adsorbate-free Rh (111) facet, surface Rh atom (bonded to H and 9 Rh, and to Si of the adsorbate; 0.1 Å above the adsorbate-free surface's top heavy atom; one of 2 alike) beside reacted SiH2(NMe2)2 (split into C4H12N2Si (on Rh) and 2 × H (on Rh)), adsorbed at a surface density of 1.01 × 10¹⁴ per cm² by PBEsol ΔSCF on r2SCAN+rVV10 geometries (remark: its lab check passed, but had no case like this; other products may be lower) -> E$_B$(Rh 3d5/2) (E$_F$ = 0, calibrated to one experimental line) 307.00 eV, ΔBE(Rh 3d5/2) vs. the substrate peak -0.22 eV